DFT results

cooperite (platinum(II) sulfide), temperature: 300; Boltzmann equation in PET-MAD, on a structure that the potential relaxed and DFT didn't; average κ_L at 300 K (MLIP, BTE): 59.73 W m⁻¹ K⁻¹; BTE-calculated κ_latt in the direction of easiest heat flow at 300 K (ML interatomic potential): 62.40 W m⁻¹ K⁻¹; smallest eigenvalue of κ_lat (ML potential, phonon BTE, T = 300 K): 54.38 W m⁻¹ K⁻¹; κ_L,max/κ_L,min at 300 K (MLIP, BTE): 1.15; direction-averaged LTC in the isotopically pure limit at 300 K (MLP-based phonon BTE): 61.97 W m⁻¹ K⁻¹; mean frequency-normalised phonon linewidth at 300 K from MLIP-based Boltzmann transport: 0.28 %